Formula & Space group & Case & Functional & Remark & Result \\
\hline
Pt(CO)2* decomposition to Pt(CO)* + CO* on an Si-terminated PtSi(011) slab with axes labelled so that b < a < c & - & - & r²SCAN+rVV10//rev-vdW-DF2 & this method puts whole depositions too far uphill & surface reaction energy ΔE, each adsorbate in its own cell 0.28 eV \\
titanium disilicide & No. 70 & vacancy-mediated iron diffusion, on the Ti sublattice, in a pair with one Ti vacancy, cell setting with a < b < c & PBEsol on r²SCAN geometries & - & local magnetic moment on Fe in the transition state 0.0 μ_B \\
single hydrogen atom at an oxygen vacancy site in amorphous In-Ga-Zn oxide, cation ratio In:Ga:Zn = 3:1:1 & - & q = 0, d(H–In) = 1.72 Å, 2.18 Å, d_min(H···O) = 2.11 Å & r2SCAN meta-GGA & a learned potential made the glass & q_Bader(H) -0.41 e \\
gaseous Zr(NMe2)3 & - & name: tris(dimethylamido)zirconium & B2GP-PLYP-D3(BJ)//ωB97X-D3(BJ) & not checked against measurements; more diffuse functions might bind the anion more & adiabatic electron affinity 0.21 eV; anion vertical detachment energy 0.19 eV \\
the transition state of the gas-phase abstraction WF6 + SiH3 → WF5 + SiH3F & - & doublet path & ωB97X-D3(BJ) & - & unsigned imaginary frequency νi 185 cm^-1; W–Si bond length (additional bond between the reactants) 3.41 Å; Mayer bond order for the additional inter-reactant W-Si bond 0.19; net charge of the first reactant fragment from Hirshfeld population analysis -0.06 e; sum of atomic spin populations over the first reactant 0.25 \\
titanium segregated at the Mo(110)∥TiN(001) coincidence interface & - & A = 0.84 nm² per solute, coincidence lattice of 12:10 surface meshes, azimuthal rotation 26.2°, TiN strained by -1.9% and -4.1% & r2SCAN meta-GGA & this method missed its lab check; an idealized interface, with no sites tried inside the TiN; the fracture surfaces are metastable & Rice-Wang strengthening energy per solute atom (positive = strengthening, negative = embrittling), solute remaining on the TiN surface 3.65 eV; shift in the work of separation per unit interface area due to segregation, for cleavage leaving the solute on TiN 0.69 J m⁻² \\
polar orthorhombic (Pca21) HfO2 with In on 12.5% of the cation sites and Ta on 12.5% of the cation sites & - & unstressed, one Hf24In4Ta4O64 SQS, uniform polarization inversion, polar → tetragonal → reversed polar & r²SCAN+rVV10 & the tetragonal structure is no minimum here, so the path may pass by others & average relative displacement of anions and cations on polarization reversal 0.564 Å; average dynamical charge per anion along the switching path -1.95 e \\
intermediate structure of parallel bilayer MoS2 halfway between the AbA BcB and AbA CaC configurations & - & εxx = εyy = +1%, atomic planes listed from the bottom, A/B/C for anions and a/b/c for cations & HSE06-D3(BJ) on r²SCAN+rVV10 geometries & not checked against measurements; sensitive to the layer spacing, which this method didn't relax & total energy minus that of the AbA BcB stacking sequence 25.06 meV per unit cell \\
an isolated pair of neutral Y and In atoms & - & lowest electronic state found, spin-unrestricted & scalar-relativistic r²SCAN & spin-contaminated, so the true ground state's may differ & net number of unpaired electrons at 2.4 Å 2; net number of unpaired electrons at 2.6 Å 2 \\
rutile TiO2 with 1 Ti replaced by Mg and 2 O by F in a supercell of 8 formula units & - & most stable configuration found, fully relaxed, C2/m symmetry, ideal rutile axes, a ≤ b & DFT (PBEsol) & not checked against measurements & cell parameter a 4.626 Å; lattice parameter b 4.626 Å; cell length c 2.951 Å; formula unit volume Vfu 31.56 Å^3; largest deviation of α, β or γ from 90° 1.4 deg \\
w-ZnO with Li at 8.33% of the metal sites and charge-balancing vacancies at 4.17% of the O sites & - & unstressed, disorder represented by a single Zn44Li4O46 quasirandom cell & r2SCAN meta-GGA & the same calculation in r2SCAN+rVV10 missed its lab check & high-frequency relative permittivity ε∞ perpendicular to c 4.14; high-frequency dielectric constant parallel to the c axis 4.30 \\
In-doped layered hexagonal Al0.83Sc0.17N (2.08% of cation sites, layers held flat) & - & unstressed, disorder represented by a single Al39Sc8InN48 quasirandom cell & DFT-LDA & not checked against measurements & energy relative to the wurtzite-type (B4) structure 113.9 meV per formula unit \\